* Fr2KLaI6 (francium potassium lanthanum iodide) (Fm-3m): r2SCAN+SOC r2SCAN+SOC band gap 3.55 eV
* C20H18N2O8 (P-1): r2SCAN+SOC r2SCAN+SOC band gap 2.52 eV